compound	case	functional	new Si-Si bond length in the product [Å]
Si(001)-(2×1):H surface, apart from the reacting sites	reaction SiH3* + H* → SiH2* + H2(g) (elimination from an adsorbed fragment; the group's H leaves with the other site's H, and its Si atom bonds to that site) at neighbouring atoms of two dimers in one row (Si-SiH3 and Si-H), 2.36 nm² supercell	r2SCAN+rVV10	2.41